Computed values

CuAl2 intermetallic (P-3m1, trigonal) by DFT-PBEsol → lowest q = 0 optical phonon frequency ν_opt (minus sign if imaginary) 159.7 cm⁻¹
Hf3Nb2C5 (R-3m), at 5 GPa by DFT-PBEsol → density of states within about 0.2 eV of the Fermi energy 0.287 states/eV per atom
tungsten molybdenum nitride WMo3N4 (P-3m1, trigonal) by DFT (LDA) → density of states within about 0.4 eV of the Fermi energy 0.384 states/eV per atom, energy difference ΔE with respect to the P-6m2 ordered configuration -38.56 meV/atom
β-NiZn (Pm-3m), -3.6% uniaxial strain along [001] by MACE-MPA-0 (machine-learned potential) (remark: without LO-TO splitting) → highest Γ-point phonon frequency 219 cm⁻¹